{"compound": "Pt(111) on top of corundum-type Al2O3(0001)", "method": "r2SCAN+rVV10 with HSE06 band edges", "n-type Schottky barrier [eV]": 6.22}